DFT results

Q: What does transition-state theory on ωB97M-V//r²SCAN+rVV10 give for the reaction O-H* + Hf(OiPr)4 → O-Hf(OiPr)3* + iPrOH (Hf(OiPr)4 = tetraisopropoxohafnium) on amorphous SiO2 surface bearing 4.1 OH groups per nm² (1.45 nm² slab cell, gas phase at 10 Pa) (remark: r2SCAN+rVV10 missed its lab check on sticking probabilities; a lower path may exist; one patch of a glass that a learned potential made; the slab has a lower form)?
A: The base-10 logarithm of the per-site net rate in s⁻¹ at 150 °C, assuming no competing reactions is 4.1, the base-10 logarithm of the per-site net rate in s⁻¹ at 250 °C, assuming no competing reactions is 4.1, the base-10 logarithm of the per-site net rate in s⁻¹ at 350 °C, assuming no competing reactions is 4.0 and the base-10 logarithm of the per-site net rate in s⁻¹ at 450 °C, assuming no competing reactions is 3.5.

Task: estimate the HSE06 on r²SCAN geometries result for an In atom (with a share of the trapped electrons; neighbours O at 2.11, 2.16, 2.37 and 2.44 Å; nearest metal Zn at 2.63 Å; 4.04 Å from the defect) at an O vacancy holding one H (charge -1; as H on metal; the missing O was bonded to 1 In and 3 Zn; nearest metals Zn at 1.7 Å, In at 2.0 Å, Zn at 2.3 Å, Zn at 3.1 Å and Zn at 3.2 Å) in low-density non-crystalline InGaZnO4 (mass density 4.75 g/cm³) (remark: such values missed their lab check, which had only other elements; a learned potential made the glass; it may ionize in a larger cell; metals trap two of the electrons, and in HSE06 such forms are almost never as stable as charge +1).
Answer: ¹¹⁵In nuclear quadrupole coupling constant (C_Q) -365 MHz and asymmetry parameter η of the electric field gradient tensor 0.48

Q: What does HSE06 give for Ir(i) in monoclinic HfO2 [P2_1/c, #14] (net magnetization 0 μB (q = +3), 1 μB (q = +2)) (remark: a lower electronic state was found; from an extrapolated curve; such barriers missed their lab check, and real ones can be far lower)?
A: The classical barrier to electron trapping by the defect in charge state +3, from configuration-coordinate curves is 0.25 eV.